Ir$_{2}$Ba$_{5}$O$_{10}$ (No. 20) was studied in DFT-r2SCAN, where its electron effective mass equals 13.00 mₑ. MnBi$_{2}$Cs$_{2}$S$_{5}$ (No. 62) was studied in r2SCAN+rVV10, where its electron effective mass equals 0.58 mₑ. C$_{10}$H$_{8}$N$_{2}$O$_{8}$ (No. 14) was studied in r2SCAN+rVV10, where its electron effective mass equals 1.60 mₑ. Within r2SCAN+rVV10, TbTlTe$_{2}$ (No. 166) is found to have an electron effective mass of 0.56 mₑ. DyTlSe$_{2}$ (No. 166) was studied in r2SCAN+rVV10, where its electron effective mass equals 0.71 mₑ. Au$_{2}$PtF$_{8}$ (No. 14) was studied in DFT-r2SCAN, where its electron effective mass equals 3.20 mₑ. Rb3La2CeO6 (C2/m) was studied in r2SCAN+U, where its electron effective mass equals 0.70 mₑ. Within r2SCAN+rVV10, UTlK$_{2}$Se$_{4}$ (No. 10) is found to have an electron effective mass of 9.60 mₑ. Within r2SCAN+U, TiRbF4 (#127) is found to have an electron effective mass of 15.00 mₑ. Within r2SCAN+U, VTaMg$_{2}$O$_{6}$ (No. 146) is found to have an electron effective mass of 16.00 mₑ. Within DFT-r2SCAN, Zn$_{3}$AgK$_{4}$F$_{12}$ (No. 229) is found to have an electron effective mass of 9.40 mₑ. Bi$_{2}$NdNa$_{3}$S$_{6}$ (No. 12) was studied in DFT-r2SCAN, where its electron effective mass equals 0.71 mₑ. Within r2SCAN+U, CrAlCa$_{2}$O$_{5}$ (No. 46) is found to have an electron effective mass of 0.90 mₑ. CaLa2S4 (Pnma) was studied in r2SCAN+rVV10, where its electron effective mass equals 0.65 mₑ. Within r2SCAN+U, Fe$_{2}$MgYO$_{6}$ (No. 1) is found to have an electron effective mass of 1.20 mₑ. Within r2SCAN+U, NaMnVO4 (Pnma) is found to have an electron effective mass of 12.00 mₑ.